First-principles data

| Compound | Symmetry | System | Method | Remark | Result |
|---|---|---|---|---|---|
| As1 Mg3 P1 | No. 67 | - | HSE06@PBE | - | calculated band gap 1.16 eV |
| Ru2Si | Pnma | (001) surface, 11.1 Å film | PBE | doubtful: it includes the strain energy of another functional's geometry | surface energy 2.46 J/m2 |
| Hf3TiC4 | R-3m | (11-20) surface, 4.8 Å film | LDA | - | surface energy 4.11 J/m2 |
| ordered Ge1.5Si1.5N4 | No. 6 | Si-site Sn (site 2 of 3), 1 in 6 | r2SCAN | doubtful: it includes the strain energy of another functional's geometry | substitution energy 4.15 eV |
| S2 Se1 Zr1 | - | 2D sheet | WC | doubtful | ionization potential 5.67 eV |
| CaPbS2 | R-3m | (11-20) surface, 4.1 Å film | HSE06@PBE | - | calculated smallest direct gap 3.387 eV |
| ordered AlTe0.25Se0.375S0.375 | No. 156 | - | PBE+D3(BJ) | - | density 3.389 g/cm³; mean distance to the nearest neighbour 2.455 Å; lattice constant a 3.748 Å; lattice constant c 32.39 Å; mean distance from Al to its 4 nearest neighbours 2.485 Å |
| Se1 Te5 Zn6 | No. 5 | - | PW91 | - | hole mass (harmonic mean over directions) 0.199 m_e |